At the HSE level, the (100) surface of La2Pd2Sn [P4/mbm] (7.8 Å film) shows an electron work function of 2.55 eV.
According to MACE-MPA-0 (machine-learned potential), the (110) surface of ScHfRuCo [P4mm] (4.5 Å film) has a surface energy γ of 1.75 J/m².
According to PBEsol+DMFT, AlMnTlF6 [P312] has a largest lasting magnetic moment of any d shell in the paramagnetic regime of 4.918 Bohr magnetons and a largest instantaneous d-shell magnetic moment of 4.926 Bohr magnetons.
According to GGA-PBEsol, Bi4SrBaO12 [C2/m] (remark: doubtful) has a harmonic average of the effective mass of holes over crystal directions of 3.913 m₀.
At the GGA-PBEsol level, Al5RuMo2 [P4/mmm] shows a density of electronic states g(E) within roughly 0.4 eV on either side of the Fermi level of 0.725 states/eV per atom.
At the HISS level, In4Mo2Sc [I4/mmm] shows an atomic volume of 19.7 A^3/atom.
According to DFT-LDA, a neutral P-on-Al antisite (site 1 of 2) in In4Al2P3As3 [P3m1] (48-atom cell) has a largest local spin magnetic moment μ_spin of 0.000 Bohr magnetons.
According to optB88-vdW, the F_i (q = 0) defect in TiHfSe4 [Imma] (24-site supercell) (remark: doubtful) has a net spin magnetisation per cell of 0.146 Bohr magnetons and a largest local spin magnetic moment μ_spin of 0.046 Bohr magnetons.